Computed values

| formula | case | functional | remark | energy of the activated complex relative to the reactant in the gas phase [eV] |
|---|---|---|---|---|
| Al(CH3)2Cl* → Al(CH3)2* + Cl* on an Al3Sc(111) slab (Al/Sc-terminated) with a preadsorbed Cp coverage of 3.0 nm⁻² | 2.03 nm² cell | r2SCAN+rVV10//rev-vdW-DF2 | the same calculation in rev-vdW-DF2 missed its lab check on clean surfaces' barriers; the saddle has no imaginary mode on a rigid slab; the surface itself rearranges; may include a further rebuilding of the surface | -0.62 |